amorphous In-Ga-O with In:Ga = 1:2, O atom (bonded to 2 In and 1 Ga; to 2 In and 2 Ga without the defect; 3.52 Å from the defect) at an O vacancy holding one H (charge -1; as H on metal; the missing O was bonded to 4 In; nearest metals In at 2.0 Å, In at 2.1 Å, In at 2.2 Å, In at 2.8 Å and Ga at 3.3 Å) by LAK on r²SCAN geometries (remark: such values missed their lab check; a learned potential made the glass; metals trap two of the electrons, and in HSE06 such forms are almost never as stable as charge +1) → ¹⁷O quadrupolar coupling constant C_Q 4.61 MHz
amorphous oxide with a metal composition of In:Ga:Zn = 3:1:1, O atom (bonded to 2 In and 1 Ga; to 2 In, 1 Ga and 1 Zn without the defect; 2.44 Å from the defect) at interstitial H (charge +1; as a hydroxyl; nearest metals In at 2.4 Å, In at 2.5 Å, In at 2.6 Å, Ga at 3.1 Å and In at 3.1 Å) by r2SCAN (remark: such values missed their lab check; a learned potential made the glass) → ¹⁷O quadrupolar coupling constant C_Q 3.38 MHz, quadrupole asymmetry parameter η 0.73
amorphous InGaZnO4 of low density (5.24 g/cm³), O atom (bonded to 2 In and 2 Zn at 1.90 to 2.17 Å), defect-free, quenched sample 6 by LAK on r²SCAN geometries (remark: such values missed their lab check; a learned potential made the glass) → ¹⁷O quadrupolar coupling constant C_Q 1.97 MHz
amorphous oxide with a metal composition of In:Ga:Zn = 3:1:2, O atom (bonded to 2 In and 2 Zn at 1.94 to 2.63 Å), quenched structure 4, no defects by r2SCAN (remark: such values missed their lab check; a learned potential made the glass) → ¹⁷O quadrupolar coupling constant C_Q -2.63 MHz, quadrupole asymmetry parameter η 0.30
amorphous oxide with a metal composition of In:Ga:Zn = 2:1:1, O atom (bonded to 1 In and 2 Zn; to 2 In and 2 Zn without the defect; 3.31 Å from the defect) at an O vacancy (charge +2; the missing O was bonded to 3 In; nearest metals In at 2.2 Å, In at 2.5 Å, Ga at 2.7 Å, Zn at 2.7 Å and Zn at 2.8 Å) by HSE06 on r²SCAN geometries (remark: such values missed their lab check; a learned potential made the glass; includes a lasting rearrangement of the glass) → ¹⁷O quadrupolar coupling constant C_Q 5.82 MHz
amorphous In-Zn oxide (In:Zn = 1:3), O atom (bonded to 1 In and 3 Zn; 2.77 Å from the defect) at an O vacancy holding one H (charge -1; as H on metal; the missing O was bonded to 2 In and 2 Zn; nearest metals Zn at 1.8 Å, In at 2.0 Å, In at 2.3 Å, Zn at 2.4 Å and Zn at 3.3 Å) by HSE06 on r²SCAN geometries (remark: such values missed their lab check; a learned potential made the glass; it may ionize in a larger cell; metals trap two of the electrons, and in HSE06 such forms are almost never as stable as charge +1) → ¹⁷O quadrupolar coupling constant C_Q 3.91 MHz
amorphous In-Zn-O with In:Zn = 5:1, O atom (bonded to 3 In; 3.97 Å from the defect) at interstitial H (charge -1; as a hydroxyl; nearest metals In at 2.4 Å, In at 2.7 Å, In at 2.7 Å, In at 2.7 Å and In at 2.8 Å) by LAK on r²SCAN geometries (remark: such values missed their lab check; a learned potential made the glass; it may ionize in a larger cell; metals trap two of the electrons, and in HSE06 such forms are almost never as stable as charge +1) → ¹⁷O quadrupolar coupling constant C_Q 5.00 MHz
amorphous Ga-Zn-O with Ga:Zn = 2:1, O atom (of a hydroxyl; neighbours Zn at 1.94 Å (which has 4 O), Zn at 2.03 Å (3 O), Zn at 2.10 Å (4 O); H at 0.984 Å; 0.98 Å from the defect) at interstitial H (charge -1; as a hydroxyl; nearest metals Zn at 2.6 Å, Zn at 2.6 Å, Zn at 2.6 Å, Zn at 2.7 Å and Zn at 2.7 Å) by r2SCAN (remark: such values missed their lab check; a learned potential made the glass; metals trap two of the electrons, and in HSE06 such forms are almost never as stable as charge +1; includes a lasting rearrangement of the glass) → ¹⁷O quadrupolar coupling constant C_Q -5.91 MHz, quadrupole asymmetry parameter η 0.28
amorphous oxide with a metal composition of In:Ga:Zn = 3:2:1, O atom (bonded to 1 In, 2 Ga and 1 Zn; to 2 Ga and 1 Zn without the defect; 2.78 Å from the defect) at interstitial H (charge -1; as a hydroxyl; nearest metals Ga at 2.4 Å, Zn at 2.6 Å, In at 2.7 Å, Ga at 2.8 Å and In at 2.9 Å) by HSE06 on r²SCAN geometries (remark: such values missed their lab check; a learned potential made the glass; it may ionize in a larger cell; metals trap two of the electrons, and in HSE06 such forms are almost never as stable as charge +1; the sign means little, as η is near 1) → ¹⁷O quadrupolar coupling constant C_Q 2.96 MHz
amorphous In-Ga-Zn oxide (In:Ga:Zn = 1:3:2), O atom (bonded to 1 In and 2 Ga; to 2 Ga and 1 Zn without the defect; 3.88 Å from the defect) at an O vacancy holding one H (charge -1; as H on metal; the missing O was bonded to 1 In, 1 Ga and 1 Zn; nearest metals Zn at 1.8 Å, In at 2.3 Å, Ga at 2.8 Å, Zn at 3.2 Å and Ga at 3.5 Å) by HSE06 on r²SCAN geometries (remark: such values missed their lab check; a learned potential made the glass; metals trap two of the electrons, and in HSE06 such forms are almost never as stable as charge +1; includes a lasting rearrangement of the glass) → ¹⁷O quadrupolar coupling constant C_Q 4.62 MHz
amorphous oxide with a metal composition of In:Ga:Zn = 1:1:4, O atom (bonded to 2 Ga and 1 Zn; 3.43 Å from the defect) at an O vacancy holding one H (charge -1; as H on metal; the missing O was bonded to 4 Zn; nearest metals Zn at 1.5 Å, Zn at 1.7 Å, In at 2.1 Å, Zn at 2.7 Å and Zn at 3.3 Å) by LAK on r²SCAN geometries (remark: such values missed their lab check; a learned potential made the glass; it may ionize in a larger cell; metals trap two of the electrons, and in HSE06 such forms are almost never as stable as charge +1) → ¹⁷O quadrupolar coupling constant C_Q 4.62 MHz
amorphous oxide with a metal composition of In:Ga:Zn = 2:1:3, O atom (neighbours Zn at 1.85 Å (which has 3 O), Zn at 1.99 Å (4 O), In at 2.25 Å (6 O); 3.67 Å from the defect) at interstitial H (charge -1; as H on metal; nearest metals In at 1.8 Å, In at 2.5 Å, In at 2.9 Å, In at 3.2 Å and Zn at 3.3 Å) by HSE06 on r²SCAN geometries (remark: such values missed their lab check; a learned potential made the glass; usually not the lowest form at this charge) → ¹⁷O quadrupolar coupling constant C_Q 5.44 MHz, quadrupole asymmetry parameter η 0.24
amorphous oxide with a metal composition of In:Ga:Zn = 1:3:6, O atom (bonded to 1 Ga and 2 Zn at 1.81 to 1.96 Å), quenched structure 4, no defects by r²SCAN with semicore states (remark: such values missed their lab check; a learned potential made the glass) → ¹⁷O quadrupolar coupling constant C_Q 4.78 MHz
amorphous In-Ga-O with In:Ga = 2:1, O atom (bonded to 2 In and 2 Ga; 2.64 Å from the defect) at an O vacancy (charge +2; the missing O was bonded to 3 In and 1 Ga; nearest metals Ga at 2.1 Å, In at 2.2 Å, In at 2.6 Å, In at 2.6 Å and Ga at 3.3 Å) by HSE06 on r²SCAN geometries (remark: such values missed their lab check; a learned potential made the glass) → ¹⁷O quadrupolar coupling constant C_Q 2.08 MHz
amorphous oxide with a metal composition of In:Ga:Zn = 1:2:1, O atom (bonded to 1 Ga and 2 Zn at 1.85 to 1.97 Å), quenched structure 3, no defects by HSE06 on r²SCAN geometries (remark: such values missed their lab check; a learned potential made the glass) → ¹⁷O quadrupolar coupling constant C_Q 5.30 MHz
amorphous Ga-Zn-O with Ga:Zn = 5:1, O atom (bonded to 3 Ga; 3.70 Å from the defect) at interstitial H (charge +1; as a hydroxyl; nearest metals Ga at 2.5 Å, Ga at 2.5 Å, Zn at 2.5 Å, Zn at 2.5 Å and Ga at 2.6 Å) by r2SCAN (remark: such values missed their lab check; a learned potential made the glass; includes a lasting rearrangement of the glass) → ¹⁷O quadrupolar coupling constant C_Q 5.25 MHz, quadrupole asymmetry parameter η 0.11
amorphous In-Ga-Zn oxide (In:Ga:Zn = 5:1:3), O atom (bonded to 2 In, 1 Ga and 1 Zn; 3.12 Å from the defect) at an O vacancy (charge 0; the missing O was bonded to 2 In and 2 Zn; nearest metals Zn at 1.7 Å, Zn at 1.8 Å, In at 2.4 Å, In at 2.7 Å and Zn at 2.7 Å) by HSE06 on r²SCAN geometries (remark: such values missed their lab check; a learned potential made the glass) → ¹⁷O quadrupolar coupling constant C_Q -3.70 MHz
amorphous oxide with a metal composition of In:Ga:Zn = 1:4:1, O atom (bonded to 1 In and 2 Ga; 3.36 Å from the defect) at an O vacancy (charge 0; the missing O was bonded to 1 In and 2 Ga; nearest metals Ga at 1.6 Å, Ga at 1.7 Å, In at 2.0 Å, Ga at 3.0 Å and Ga at 3.3 Å) by HSE06 on r²SCAN geometries (remark: such values missed their lab check; a learned potential made the glass) → ¹⁷O quadrupolar coupling constant C_Q 4.19 MHz
amorphous oxide with a metal composition of In:Ga:Zn = 2:2:1, O atom (bonded to 2 In and 1 Ga; 3.90 Å from the defect) at interstitial H (charge -1; as H on metal; nearest metals Ga at 1.6 Å, In at 1.9 Å, Ga at 2.7 Å, Zn at 3.1 Å and Ga at 3.2 Å) by HSE06 on r²SCAN geometries (remark: such values missed their lab check; a learned potential made the glass; usually not the lowest form at this charge) → ¹⁷O quadrupolar coupling constant C_Q 3.99 MHz
amorphous oxide with a metal composition of In:Ga:Zn = 10:1:1, O atom (bonded to 2 In and 1 Ga at 1.79 to 2.12 Å), quenched structure 1, no defects by HSE06 on r²SCAN geometries (remark: such values missed their lab check; a learned potential made the glass) → ¹⁷O quadrupolar coupling constant C_Q 5.14 MHz
In<sub>2</sub>O<sub>3</sub> in the amorphous state, O atom (bonded to 4 In at 2.10 to 2.22 Å), quenched structure 3, no defects by r2SCAN (remark: such values missed their lab check; a learned potential made the glass) → ¹⁷O quadrupolar coupling constant C_Q 1.93 MHz, quadrupole asymmetry parameter η 0.13
Ga<sub>2</sub>O<sub>3</sub> in the amorphous state, O atom (bonded to 3 Ga at 1.83 to 1.99 Å) (the 2nd highest in coupling of 3 such), quenched structure 2, no defects by r²SCAN with semicore states (remark: such values missed their lab check; a learned potential made the glass) → ¹⁷O quadrupolar coupling constant C_Q 5.68 MHz
amorphous In-Zn-O with In:Zn = 2:1, O atom (bonded to 3 In and 1 Zn; 2.85 Å from the defect) at an O vacancy (charge 0; the missing O was bonded to 3 In; nearest metals In at 1.4 Å, In at 2.1 Å, In at 2.4 Å, In at 3.3 Å and In at 3.3 Å) by HSE06 on r²SCAN geometries (remark: such values missed their lab check; a learned potential made the glass) → ¹⁷O quadrupolar coupling constant C_Q 2.39 MHz
amorphous oxide with a metal composition of In:Ga:Zn = 2:3:1, O atom (bonded to 2 In and 2 Ga; 3.99 Å from the defect) at interstitial H (charge -1; as H on metal; nearest metals Ga at 1.8 Å, In at 2.0 Å, Ga at 2.8 Å, Ga at 3.0 Å and Ga at 3.2 Å) by r2SCAN (remark: such values missed their lab check; a learned potential made the glass; usually not the lowest form at this charge) → ¹⁷O quadrupolar coupling constant C_Q 2.26 MHz, quadrupole asymmetry parameter η 0.75